Simulation summary

We ran DFT-r2SCAN on Ba3 La1 (Cmmm) (on the lattice of Ba3Sr) (remark: without LO-TO splitting) and found that its top optical phonon is 67 cm-1.